DFT results

## HZO in Pc, (C_O + Si_Hf) complex, polar orthorhombic phase, Hf and Zr in alternate (001) planes, charge +1, spin 1/2, on the O site with 2 Hf and 1 Zr at a mean 2.11 Å, about C1 symmetry, nucleus: Zr with 7 O at 2.09 to 2.26 Å, 3.12 Å from the atom with the most spin
r2SCAN on HSE06 geometries results
remark: the isotropic part lacks core polarization; in a test radical the isotropic part was over 25% off the all-electron value
anisotropic component (A∥ − A_iso)/2 of the ⁹¹Zr hyperfine tensor: -1.60 MHz

## zirconium silicate in I41/amd, (P_Si + V_Si) complex, charge 0, spin 1/2, about Cs symmetry, nucleus: Zr with 8 O at 2.11 to 2.26 Å, 2.15 Å from the atom with the most spin
r2SCAN on HSE06 geometries results
remark: the isotropic part lacks core polarization; in a test radical the isotropic part was over 25% off the all-electron value
anisotropic component (A∥ − A_iso)/2 of the ⁹¹Zr hyperfine tensor: -0.51 MHz

## α-quartz silica in P3221, (P_Si + Zr_Si) complex, charge 0, spin 1/2, about C1 symmetry, nucleus: Zr with 5 O at 1.92 to 2.76 Å, part of the defect, 3.15 Å from the atom with the most spin
DD-PBE0 on HSE06 geometries results
remark: this charge is never the stable one; the isotropic part lacks core polarization
anisotropic component (A∥ − A_iso)/2 of the ⁹¹Zr hyperfine tensor: 0.26 MHz

## monoclinic ZrO2 in P21/c, Al on Zr's site next to N on O's site, charge -1, spin 1/2, on the O site with 3 Zr at a mean 2.09 Å, about C1 symmetry, nucleus: Zr with 6 O at 2.05 to 2.31 Å and 1 N at 2.22 Å, 2.22 Å from the atom with the most spin
DD-PBE0 on HSE06 geometries results
remark: this charge is never the stable one; the isotropic part lacks core polarization
anisotropic component (A∥ − A_iso)/2 of the ⁹¹Zr hyperfine tensor: -0.59 MHz

## hexagonal lanthana, (F_O + Zr_La) complex, charge -1, spin 1/2, on the O site with 6 La at a mean 2.73 Å, about C1 symmetry, nucleus: Zr with 5 O at 2.05 to 2.20 Å, part of the defect, 4.22 Å from the atom with the most spin
HSE06 results
remark: the cell is far too small for this state; the isotropic part lacks core polarization
anisotropic component (A∥ − A_iso)/2 of the ⁹¹Zr hyperfine tensor: -1.05 MHz

## ferroelectric orthorhombic hafnia, (C_O + Zr_Hf) complex, charge +1, spin 1/2, on the O site with 4 Hf at a mean 2.18 Å, about C1 symmetry, nucleus: Zr with 7 O at 1.97 to 2.80 Å and 1 C at 2.25 Å, part of the defect, 2.25 Å from the atom with the most spin
HSE06 results
remark: the electron may be partly the host's own; the isotropic part lacks core polarization
anisotropic component (A∥ − A_iso)/2 of the ⁹¹Zr hyperfine tensor: -0.48 MHz

## wurtzite aluminum nitride, (Hf_Al + Zr_Al) complex, charge -1, spin 1/2, about Cs symmetry, nucleus: Zr with 5 N at 2.11 to 2.67 Å, part of the defect and with the most spin
PBEsol on HSE06 geometries results
remark: hardly checked against measurements for such a metal; the orbital term is left out, and may be large; the isotropic part lacks core polarization
anisotropic component (A∥ − A_iso)/2 of the ⁹¹Zr hyperfine tensor: 9.68 MHz

## cubic yttria, (Hf_Y + Zr_Y) complex, charge +1, spin 1/2, on the Y site with 6 O at a mean 2.28 Å and the Y site with 6 O at a mean 2.28 Å, about C1 symmetry, nucleus: Zr with 6 O at 2.11 to 2.26 Å, part of the defect and with the most spin
PBEsol on HSE06 geometries results
remark: hardly checked against measurements for such a metal; the orbital term is left out, and may be large; the isotropic part lacks core polarization
anisotropic component (A∥ − A_iso)/2 of the ⁹¹Zr hyperfine tensor: -10.2 MHz